Computed values

Calculations on tetragonal AuRuMn2Sb2 (space group #115) (uniaxial [110] strain of +2%) with PET-OMat-S (machine-learned potential) yield a strain energy per atom of 1.624 meV/atom and a uniaxial tensile stress (negative in compression) of 1.279 GPa.
With DFT-r2SCAN, we obtain for monoclinic Zr6C3N2 (space group #12) a heat of formation of -1.4 eV/atom.
With DFT (LDA), we obtain for cubic IrMnTiGe (space group #216) a speed of sound (longitudinal, polycrystalline) of 5.827 km s⁻¹, a shear sound speed (polycrystalline) of 3.022 km s⁻¹ and a Debye characteristic temperature from elastic data of 430.6 K.
With N12, we obtain for orthorhombic IrFe2 (space group #63) (remark: not the ground state) a mean density of states in a window of roughly ±0.2 eV centred on E_F of 1.314 states/eV per atom and a maximum spin magnetic moment on a single atom of 0.000 Bohr magnetons.
With DFT-r2SCAN, we obtain for tetragonal Ni4Ta3 (space group #139) a heat of formation of -0.3 eV/atom.
With RPA@r2SCAN, we obtain for rhombohedral vanadium aluminum carbide (V2AlC) (space group #166) a ΔE relative to P63/mmc of 84.26 meV/atom.
With r2SCAN+D3(BJ), we obtain for trigonal ordered In0.125Ga0.875Se0.875S0.125 (space group #156) (+2% biaxial strain parallel to (0001)) a volume per atom of 25 Å^3/atom.
Calculations on tetragonal GaZn2Au (space group #123) with TASK yield an optical reflectivity at a wavelength of 589 nm of 72.16 %, a real refractive index (589 nm) of 2.571, a 589 nm extinction coefficient of 4.918, a real refractive index (193 nm) of 0.690 and a 193 nm extinction coefficient of 1.914.